Calculated properties

At the DFT (PBEsol) level, charge-compensated Al/Ti co-doped polar orthorhombic HfO2 (Pca2_1) with Al on 6.25% and Ti on 3.12% of cation sites and vacancies on 1.56% of O sites (zero stress, one Hf29Al2TiO63 SQS supercell, best unconstrained minimum-energy path found for switching 32 f.u.) (remark: not checked against measurements; the saddle is unconfirmed) shows a switching barrier of 35.5 meV per formula unit.
At the r²SCAN+rVV10 level, polar orthorhombic (Pca21) Hf0.5Zr0.5O2 with Gd on 6.25% of the cation sites and compensating vacancies on 1.56% of the O sites ((111) film at -2% biaxial strain, one quasi-random Hf15Zr15Gd2O63 cell, uniform polarization reversal with oxygen crossing the cation planes, through Pbcm) (remark: not checked against measurements) shows a switching barrier of 128.4 meV per formula unit, an energy of the reversed state relative to the start, with the dopants left in place of 9.2 meV per formula unit, a spontaneous polarization (half the charge switched along c) of 64.4 μC/cm² and a spontaneous polarization (normal to the film) of 38.4 μC/cm².
According to r²SCAN+rVV10, Co-substituted polar orthorhombic ZrO2 with Co on 3.12% of cation sites and 1.56% of the O sites vacant to compensate it (cell relaxed to zero stress, single Zr31CoO63 SQS, all units switched together through Pbcm, oxygen penetrating the cation planes) (remark: not checked against measurements) has a switching barrier of 123.6 meV per formula unit, an energy of the reversed state relative to the start, with the dopants left in place of 0.0 meV per formula unit and a spontaneous polarization (half the charge switched along c) of 65.6 μC/cm².
According to HSE06 on r²SCAN+rVV10 geometries, Gd-substituted wurtzite Al0.75Sc0.25N (4.17% cation-site substitution) (zero stress, one Al34Sc12Gd2N48 SQS supercell, best unconstrained minimum-energy path found for switching 48 f.u.) (remark: not checked against measurements) has a switching barrier of 68.1 meV per formula unit.
According to r²SCAN+rVV10, wurtzite AlN with B on 2.08% of the cation sites (stress-free, one quasi-random Al47BN48 cell, uniform polarization reversal through the layered hexagonal structure) (remark: not checked against measurements) has a switching barrier of 238.8 meV per formula unit and an energy of the reversed state relative to the start, with the dopants left in place of 0.0 meV per formula unit.
According to r2SCAN meta-GGA, polar orthorhombic (Pca21) ZrO2 with Y on 6.25% of the cation sites and compensating vacancies on 1.56% of the O sites ((111) film at -1% biaxial strain, one quasi-random Zr30Y2O63 cell, uniform polarization reversal with the polar and spacer layers swapping roles) (remark: not checked against measurements) has a switching barrier of 33.4 meV per formula unit, an energy of the reversed state relative to the start, with the dopants left in place of 17.7 meV per formula unit and a spontaneous polarization (half the charge switched along c) of 47.8 μC/cm².
According to HSE06 on r²SCAN+rVV10 geometries, wurtzite GaN with Sc on 8.33% of the cation sites ((0001) film at -1% biaxial strain, one quasi-random Ga44Sc4N48 cell, uniform polarization reversal through the layered hexagonal structure) (remark: not checked against measurements) has a switching barrier of 565.8 meV per formula unit.
According to r²SCAN+rVV10, Al-substituted polar orthorhombic HfO2 with Al on 6.25% of cation sites and 1.56% of the O sites vacant to compensate it ((001)-oriented film at -2% epitaxial strain, biaxial, one Hf30Al2O63 special quasirandom structure, uniform switching through the t-phase) (remark: not checked against measurements) has a switching barrier of 73.1 meV per formula unit, an energy of the reversed state relative to the start, with the dopants left in place of 39.7 meV per formula unit and a spontaneous polarization (half the charge switched along c) of 52.0 μC/cm².
At the DFT (PBEsol) level, Co-substituted polar orthorhombic Hf0.5Zr0.5O2 with Co on 3.12% of cation sites and 1.56% of the O sites vacant to compensate it (cell relaxed to zero stress, single Zr16Hf15CoO63 SQS, all units switched together via the tetragonal structure) (remark: not checked against measurements) shows a switching barrier of 46.8 meV per formula unit, an energy of the reversed state relative to the start, with the dopants left in place of 10.1 meV per formula unit and a spontaneous polarization (half the charge switched along c) of 50.2 μC/cm².
According to HSE06 on r²SCAN+rVV10 geometries, Er-substituted wurtzite GaN (8.33% cation-site substitution) (fully relaxed, one Ga44Er4N48 SQS, uniform switching through the layered hexagonal (P6_3/mmc) structure) (remark: not checked against measurements) has a switching barrier of 419.8 meV per formula unit.
According to r2SCAN meta-GGA, Mg-substituted wurtzite ZnO (4.17% cation-site substitution) (fully relaxed, one Zn46Mg2O48 SQS, uniform switching through the layered hexagonal (P6_3/mmc) structure) (remark: not checked against measurements) has a switching barrier of 111.1 meV per formula unit and an energy of the reversed state relative to the start, with the dopants left in place of 0.0 meV per formula unit.
According to DFT-LDA, Sc-substituted polar orthorhombic ZrO2 with Sc on 6.25% of cation sites and 1.56% of the O sites vacant to compensate it ((111) film, -1% biaxial strain, Zr30Sc2O63 SQS cell, homogeneous polarization switching via Pbcm with O crossing the cation planes) (remark: not checked against measurements) has a switching barrier of 130.7 meV per formula unit, an energy of the reversed state relative to the start, with the dopants left in place of 4.2 meV per formula unit and a spontaneous polarization (half the charge switched along c) of 65.8 μC/cm².